Computed values

According to r2SCAN meta-GGA, KSr(NH2)3 (#14) has an electron density of states mass of 0.47 m_e, an effective density of conduction states at 300 K of 8e+18 per cm³, a distance to the next conduction band of 0.99 eV, a hole mass of 2.3 m_e, a hole density of states mass of 3.3 m_e and an effective density of valence states at 300 K of 1.5e+20 per cm³. According to r²SCAN+rVV10, Ge2S3I2 (P-3) has a calculated least direct gap with spin-orbit coupling of 2.48 eV.